First-principles data

| Crystal | Space group | Theory | Bulk modulus K [GPa] | experiment |
|---|---|---|---|---|
| orthorhombic SiAs2 | - | r2SCAN meta-GGA | 18 | - |
| La3Pd2Ga | Cmcm | r2SCAN meta-GGA | 62 | - |
| Zn2AsBr | I-42d | r2SCAN+rVV10 | 45 | - |
| CsHg2 | Imma | r2SCAN+rVV10 | 16 | - |
| SrCa2B12O21 | Pmn21 | r2SCAN meta-GGA | 149 | - |
| quartz (SiO2) | P3221 | r2SCAN+rVV10 | 43 | bulk modulus 36.5 GPa (quartz, isotropic polycrystalline average) |
| MgSnO2(OH)2 | C2/m | r2SCAN meta-GGA | 96 | - |
| Ca8Ge11MoO32 | C2 | r2SCAN meta-GGA | 146 | - |
| AgHgCdGaS4 | Pc | r2SCAN meta-GGA | 62 | - |
| Y4O4TeF2 | R-3m | r2SCAN meta-GGA | 124 | - |
| TiO2 | I4/m | DFT (PBEsol) | 145 | TiO2 (phase not stated): bulk modulus 215 GPa |
| RbZr2N3 | P-3m1 | r2SCAN meta-GGA | 136 | - |
| Sr4LaAsSe4 | I4/mmm | r2SCAN+rVV10 | 52 | - |
| AgCu2O4 | P21/c | r2SCAN meta-GGA | 80 | - |
| SO2 | Aea2 | r2SCAN meta-GGA | 8 | - |
| LiMgBeInTe4 | I-4 | r2SCAN+rVV10 | 38 | - |